Simulation summary

| Formula | Space group | System | Functional | Remark | Result |
|---|---|---|---|---|---|
| Cd3Zn4Te7 | R3m | - | SevenNet-l3i5 (machine-learned potential) | without LO-TO splitting | ω_max(Γ) 172 1/cm |
| La2Ni3Si | P-6m2 | - | SevenNet-l3i5 (machine-learned potential) | - | bulk modulus K 91 GPa |
| BaCdInPd | R3m | - | r2SCAN+SOC | - | volume 28.8 Å^3/atom |
| K3ClBr2 | P-3m1 | at 0.5 GPa | DFT (PBEsol) | without LO-TO splitting | ω_max(Γ) 171 1/cm |
| H6Na2Pd | Fm-3m | +3% uniaxial strain along [001] | PET-MAD-S 1.6 (machine-learned potential) | - | volume 11.0 Å^3/atom |
| MoN2 | P63/mmc | +2.4% uniaxial strain along [1-100] | DFT (PBEsol) | - | ΔE vs. the undeformed cell 7.190 meV per atom; tension-positive uniaxial stress 10.69 GPa |
| Hg4SSe2Te | P-4m2 | - | hybrid DFT (HSE06) | - | E_f -0.28 eV atom⁻¹ |
| Na4Au2PAs | Amm2 | - | PBEsol+D3(BJ)-ATM+SOC | - | E_f -0.46 eV atom⁻¹ |